elementary step IrCl(CO)2* → IrCl(CO)* + CO* on Ir(111) in the presence of 3.9 preadsorbed CO per nm², slab cell with a surface area of 1.03 nm² by rev-vdW-DF2 (remark: the barrier may be too high, as the path starts above the reactants' lowest state) -> Ir-C bond length in the transition state (breaking bond) 2.35 Å, rigid-slab imaginary frequency at the first-order saddle point, given as a positive number 191 cm^-1, transition-state net Bader charge of the adsorbate -0.37 e, change in forward activation energy on including zero-point energy -0.05 eV
Hf-site Ti near the a-HfO2/a-SiO2 interface, site in the amorphous HfO2 film, 0.4 Å off interface 2, CN = 7 (O) by HISS (remark: one site in one model; not converged with the cell's size; the same calculation in HSE06 missed its lab check) -> effective correlation energy U (negative for negative-U behavior), charge state -1 1.79 eV
gaseous Ir(acac)3, acac: acetylacetonato by PBE0-D3(BJ) -> magnitude of the dipole moment 0.01 D, highest occupied molecular orbital eigenvalue, ε_HOMO -5.66 eV, calculated E_LUMO − E_HOMO 4.68 eV, ZPE correction to the electronic energy 898.5 kJ/mol, S° at T = 298 K 684 J/(mol K), harmonic frequency of the strongest IR band 1634 cm^-1
vacancy-compensated La-doped Pca2₁ Hf0.5Zr0.5O2, La on 6.25% of cation sites and vacancies on 1.56% of O sites, (111) film, εxx = εyy = +1%, single SQS cell (Hf15Zr15La2O63) by r²SCAN+rVV10 -> average volume per cation 34.56 Å3, average anion off-centring along the polar direction, relative to the fluorite sites 0.270 Å, mean of the two in-plane normal stresses (positive in tension) 3.5 GPa
gas-phase ion-pair formation e⁻ + MeCHO → CH2CHO⁺ (rearranged) + H⁻ + e⁻, parent molecule: acetaldehyde by PBE0-D3(BJ)//ωB97X-D3(BJ) (remark: not checked against measurements) -> thermodynamic threshold energy at 0 K 12.49 eV
C (Fd-3m), F on C's site by HSE06 hybrid DFT -> free-to-bound emission linewidth at 300 K (hole capture in charge state -1) 0.25 eV
isolated neutral Ca–Ti diatomic system, lowest potential curve found, separated-atom asymptote set to zero by scalar-relativistic MP2 (remark: not checked against measurements) -> E_int at R = 1.2 Å 35.16 eV, E_int at R = 1.3 Å 23.38 eV, E_int at R = 1.4 Å 15.82 eV, E_int at R = 1.5 Å 10.81 eV, E_int at R = 1.6 Å 7.216 eV, E_int at R = 1.8 Å 3.356 eV
gas-phase dissociative ionization e⁻ + RuCpCl(CO)2 → RuCpCl(CO)⁺ + CO + 2 e⁻ by ωB97M-V//ωB97X-D3(BJ) (remark: not checked against measurements) -> thermodynamic threshold energy at 0 K 9.31 eV